## the gas-phase reaction YMeCl2 → YCl2 + Me
a collision-limit estimate on CCSD(T)//PBE0-D3(BJ) results
remark: not checked against measurements
log10 of the upper-bound first-order rate constant (s⁻¹) in the high-pressure limit at 200 °C: -14.3
log10 of the upper-bound first-order rate constant (s⁻¹) in the high-pressure limit at 300 °C: -8.9
log10 of the upper-bound first-order rate constant (s⁻¹) in the high-pressure limit at 400 °C: -5.1

## the gas-phase reaction LaCp2(iBu) → LaCp2 + iBu
a collision-limit estimate on r2SCAN-D4//PBE0-D3(BJ) results
remark: not checked against measurements
log10 of the upper-bound first-order rate constant (s⁻¹) in the high-pressure limit at 200 °C: -6.0
log10 of the upper-bound first-order rate constant (s⁻¹) in the high-pressure limit at 300 °C: -1.4
log10 of the upper-bound first-order rate constant (s⁻¹) in the high-pressure limit at 400 °C: 1.9

## the gas-phase reaction LaCp2(NHtBu) → LaCp2 + NHtBu
a collision-limit estimate on r2SCAN-D4//PBE0-D3(BJ) results
remark: not checked against measurements
log10 of the upper-bound first-order rate constant (s⁻¹) in the high-pressure limit at 200 °C: -17.6
log10 of the upper-bound first-order rate constant (s⁻¹) in the high-pressure limit at 300 °C: -10.9
log10 of the upper-bound first-order rate constant (s⁻¹) in the high-pressure limit at 400 °C: -6.2

## the gas-phase reaction Ti(tBu)(OMe)3 → Ti(OMe)3 + tBu
a collision-limit estimate on ωB97M-V//PBE0-D3(BJ) results
remark: not checked against measurements; unsure, as CCSD(T) disagrees
log10 of the upper-bound first-order rate constant (s⁻¹) in the high-pressure limit at 200 °C: -0.5
log10 of the upper-bound first-order rate constant (s⁻¹) in the high-pressure limit at 300 °C: 3.2
log10 of the upper-bound first-order rate constant (s⁻¹) in the high-pressure limit at 400 °C: 5.8

## gas-phase reaction La(OMe)3 → La(OMe)2 + OMe
a collision-limit estimate on ωB97M-V//PBE0-D3(BJ) results
remark: not checked against measurements
log10 of the upper-bound first-order rate constant (s⁻¹) in the high-pressure limit at 200 °C: -31.5
log10 of the upper-bound first-order rate constant (s⁻¹) in the high-pressure limit at 300 °C: -22.8
log10 of the upper-bound first-order rate constant (s⁻¹) in the high-pressure limit at 400 °C: -16.6

## gas-phase reaction Hf(NCO)(OMe)3 → Hf(OMe)3 + NCO
a collision-limit estimate on ωB97M-V//PBE0-D3(BJ) results
remark: not checked against measurements
log10 of the upper-bound first-order rate constant (s⁻¹) in the high-pressure limit at 200 °C: -38.6
log10 of the upper-bound first-order rate constant (s⁻¹) in the high-pressure limit at 300 °C: -28.4
log10 of the upper-bound first-order rate constant (s⁻¹) in the high-pressure limit at 400 °C: -21.3

## the gas-phase reaction [IrCl(CO)2]2 → 2 IrCl(CO)2
a collision-limit estimate on ωB97M-V//PBE0-D3(BJ) results
remark: not checked against measurements
log10 of the upper-bound first-order rate constant (s⁻¹) in the high-pressure limit at 200 °C: -7.5
log10 of the upper-bound first-order rate constant (s⁻¹) in the high-pressure limit at 300 °C: -2.8
log10 of the upper-bound first-order rate constant (s⁻¹) in the high-pressure limit at 400 °C: 0.5

## the gas-phase reaction LaCp2H → LaCp2 + H
a collision-limit estimate on ωB97M(2)//PBE0-D3(BJ) results
remark: not checked against measurements
log10 of the upper-bound first-order rate constant (s⁻¹) in the high-pressure limit at 200 °C: -14.6
log10 of the upper-bound first-order rate constant (s⁻¹) in the high-pressure limit at 300 °C: -9.1
log10 of the upper-bound first-order rate constant (s⁻¹) in the high-pressure limit at 400 °C: -5.3

## gas-phase reaction Zn(OAc)2 → Zn(OAc) + OAc
a collision-limit estimate on CCSD(T)//PBE0-D3(BJ) results
remark: not checked against measurements; the program warned about an electronic state
log10 of the upper-bound first-order rate constant (s⁻¹) in the high-pressure limit at 200 °C: -30.4
log10 of the upper-bound first-order rate constant (s⁻¹) in the high-pressure limit at 300 °C: -21.6
log10 of the upper-bound first-order rate constant (s⁻¹) in the high-pressure limit at 400 °C: -15.4

## gas-phase reaction Cr(CO)5(NMe3) → Cr(CO)4(NMe3) + CO
a collision-limit estimate on PBE0-D3(BJ) results
remark: not checked against measurements
log10 of the upper-bound first-order rate constant (s⁻¹) in the high-pressure limit at 200 °C: 1.2
log10 of the upper-bound first-order rate constant (s⁻¹) in the high-pressure limit at 300 °C: 4.1
log10 of the upper-bound first-order rate constant (s⁻¹) in the high-pressure limit at 400 °C: 6.2